Q: What does MACE-MPA-0 (machine-learned potential) give for Ru2Ge3 (space group I4/mmm)?
A: The C11 is 132.6 GPa, the C12 is 138.4 GPa, the C13 is 89.06 GPa, the C33 is 279.5 GPa and the C44 is 13.80 GPa.

Experimentally, AgAsSe2 (rocksalt (B1), Fm-3m) has a band gap of 0.9 eV.
Task: estimate the r²SCAN result for rhombohedral AgAsSe2 (space group R-3m) (remark: doubtful: the gap is so narrow that the bands may be crossed or inverted).
Answer: computed E_gap 0.12 eV

Task: estimate the LAK result for orthorhombic TiRuIr2O8 (titanium ruthenium iridium oxide) (space group Pmmm) (ε_biax = +2% in the (001) plane).
Answer: density of electronic states g(E) within roughly 0.4 eV on either side of the Fermi level 0.464 states/eV per atom

Q: What does vdW-DF give for orthorhombic intermetallic MnFePt3Ni3 (space group Pmm2)?
A: The total magnetic moment per atom is 1.22 μ_B/atom.

Q: What does LAK give for hexagonal intermetallic SrInBi (space group P63/mmc) (remark: doubtful: it includes the strain energy of another functional's geometry)?
A: The formation enthalpy is -0.46 eV/atom.

Q: What does PBEsol give for tetragonal intermetallic MnPtNi6 (space group P4/mmm)?
A: The density of electronic states g(E) within roughly 0.2 eV on either side of the Fermi level is 1.540 states/eV per atom, the spin polarisation near the Fermi level is -35.14 % and the maximum local spin moment is 3.094 μ_B.

Task: estimate the PBEsol result for orthorhombic ZrPtGe2 (zirconium platinum germanide) (space group Pmn21) (ε_biax = +3.6% in the (010) plane).
Answer: maximum distance from Zr to its first-shell neighbors 3.100 Å and strain along the (010) plane normal -4.232 %

Q: What does PBE give for HfSiO4 (space group Cmmm) (-1.2% biaxial strain in the (100) plane)?
A: The strain-induced change in total energy is 5.031 meV/atom and the avg. in-plane stress (+ = tension) is -6.376 GPa.